amorphous-SiO₂/mostly crystalline HfO₂ interface with an oxide layer of B and Ba in a 50:50 ratio at a dose of 10.9×10¹⁴ cations per cm²; r2SCAN with HSE06's opening (remark: a learned potential made the glass; this method failed its lab check); computed slab band gap: 4.749 eV
a-SiO₂/largely crystalline HfO₂ with a layer of (Sm,Rb)Ox, Sm:Rb = 75:25; r2SCAN with HSE06's opening (remark: a learned potential made the glass; 4f levels left out); computed slab band gap: 4.779 eV
amorphous SiO2/largely crystalline HfO2 with an oxide layer of 50% Ge and 50% Nb; r2SCAN with HSE06's opening (remark: a learned potential made the glass); computed slab band gap: 4.332 eV
amorphous SiO2/largely crystalline HfO2 with an oxide layer of 75% V and 25% Ta; r2SCAN with HSE06's opening (remark: a learned potential made the glass); computed slab band gap: 3.140 eV
a-SiO₂/largely crystalline HfO₂ with a layer of (B,P)Ox, B:P = 50:50; r2SCAN with HSE06's opening (remark: a learned potential made the glass); computed slab band gap: 4.830 eV
a-SiO₂/largely crystalline HfO₂ with a layer of (Pb,Ta)Ox, Pb:Ta = 75:25; r2SCAN with HSE06's opening (remark: a learned potential made the glass); computed slab band gap: 4.112 eV
a-SiO₂/largely crystalline HfO₂ with a layer of (Ta,Sn)Ox, Ta:Sn = 75:25; r2SCAN with HSE06's opening (remark: a learned potential made the glass); computed slab band gap: 4.102 eV
a-SiO₂/largely crystalline HfO₂ with a layer of (Nb,Sn)Ox, Nb:Sn = 75:25; r2SCAN with HSE06's opening (remark: a learned potential made the glass); computed slab band gap: 4.003 eV
a-SiO₂/largely crystalline HfO₂ with a layer of (V,Y)Ox, V:Y = 75:25; r2SCAN with HSE06's opening (remark: a learned potential made the glass); computed slab band gap: 3.106 eV
amorphous SiO2/largely crystalline HfO2 with an oxide layer of 75% Ti and 25% Y; r2SCAN with HSE06's opening (remark: a learned potential made the glass); computed slab band gap: 4.298 eV
a-SiO₂/largely crystalline HfO₂ with a layer of (Be,Ge)Ox, Be:Ge = 50:50; r2SCAN with HSE06's opening (remark: a learned potential made the glass); computed slab band gap: 4.933 eV
a-SiO₂/largely crystalline HfO₂ with a layer of (Dy,Pa)Ox, Dy:Pa = 50:50; r2SCAN with HSE06's opening (remark: a learned potential made the glass; 4f levels left out); computed slab band gap: 4.234 eV
a-SiO₂/largely crystalline HfO₂ with a layer of (Nb,Tl)Ox, Nb:Tl = 50:50; r2SCAN with HSE06's opening (remark: a learned potential made the glass); computed slab band gap: 3.909 eV
a-SiO₂/largely crystalline HfO₂ with a layer of (Lu,Pm)Ox, Lu:Pm = 75:25; r2SCAN with HSE06's opening (remark: a learned potential made the glass; 4f levels left out); computed slab band gap: 4.943 eV
a-SiO₂/largely crystalline HfO₂ with a layer of (Ag,Ge)Ox, Ag:Ge = 50:50; r2SCAN with HSE06's opening (remark: a learned potential made the glass); computed slab band gap: 3.629 eV
a-SiO₂/largely crystalline HfO₂ with a layer of (Na,Li)Ox, Na:Li = 75:25; r2SCAN with HSE06's opening (remark: a learned potential made the glass); computed slab band gap: 4.601 eV
amorphous SiO2/largely crystalline HfO2 with an oxide layer of 50% Ca and 50% Dy; r2SCAN with HSE06's opening (remark: a learned potential made the glass; 4f levels left out); computed slab band gap: 4.911 eV
amorphous-SiO₂/mostly crystalline HfO₂ interface with a layer of radium oxide; r2SCAN with HSE06's opening (remark: a learned potential made the glass); computed slab band gap: 4.357 eV
a-SiO₂/largely crystalline HfO₂ with a layer of (Ac,P)Ox, Ac:P = 50:50; r2SCAN with HSE06's opening (remark: a learned potential made the glass); computed slab band gap: 4.750 eV
a-SiO₂/largely crystalline HfO₂ with a layer of (Nb,Li)Ox, Nb:Li = 75:25; r2SCAN with HSE06's opening (remark: a learned potential made the glass); computed slab band gap: 4.111 eV
a-SiO₂/largely crystalline HfO₂ with a layer of (Te,Ga)Ox, Te:Ga = 75:25; r2SCAN with HSE06's opening (remark: a learned potential made the glass); computed slab band gap: 4.131 eV
a-SiO₂/largely crystalline HfO₂ with a layer of (Ca,V)Ox, Ca:V = 50:50; r2SCAN with HSE06's opening (remark: a learned potential made the glass); computed slab band gap: 3.163 eV
amorphous SiO2/largely crystalline HfO2 with an oxide layer of 50% Lu and 50% Yb; r2SCAN with HSE06's opening (remark: a learned potential made the glass; 4f levels left out); computed slab band gap: 4.957 eV
amorphous-SiO₂/mostly crystalline HfO₂ interface with a layer of thallium oxide; r2SCAN with HSE06's opening (remark: a learned potential made the glass); computed slab band gap: 3.563 eV